Simulation summary

* clean Pt(111), surface Pt atom (bonded to 9 Pt, and to F of the adsorbate; 0.1 Å above the adsorbate-free surface's top heavy atom) beside the adsorbed product of the step WF6 → WF5* + F*, surface coverage 0.94 nm⁻²: r2SCAN+rVV10 (remark: the program warned about the relaxation's electronic state; the product may have lower forms) Pt-Pt bond length (min) 2.80 Å, length of the longest platinum–platinum bond 2.82 Å, platinum–fluorine bond distance to the adsorbate 1.94 Å